Calculated properties

Formula & Space group & Case & Method & Remark & Surface energy [J/m²] \\
\hline
SnPbSeTe & No. 160 & (11-20) surface, 6.6 Å slab & DFT (PBEsol) & - & 0.5 \\
rutile GeO2 & P42/mnm & (100) surface, 11.1 Å film & DFT (PBE) & doubtful: it includes the strain energy of another functional's geometry & 0.8 \\
CuPt-ordered Ga₀.₅Al₀.₅As & No. 160 & (11-20) surface, 8.0 Å slab & MS2 & doubtful: it includes the strain energy of another functional's geometry & 0.8 \\
ilmenite-type TiNiO₃ & - & (0001) surface, 4.5 Å slab & rigid-ion Morse (force field) & not the ground state & 2.4 \\
full-Heusler AlRu₂Ti & - & (110) surface, 4.3 Å slab & r2SCAN+SOC & doubtful: it includes the strain energy of another functional's geometry & 2.6 \\
Ge₂Sb₂Te₅ & No. 8 & (010) surface, 6.0 Å slab & AM05 & doubtful: it includes the strain energy of another functional's geometry & 0.1 \\
Au₂Ti & No. 139 & (100) surface, 5.1 Å slab & DFT (PBEsol) & - & 2.0 \\
RhIr₃ & No. 12 & (010) surface, 6.8 Å slab & DFT (PBEsol) & - & 3.3 \\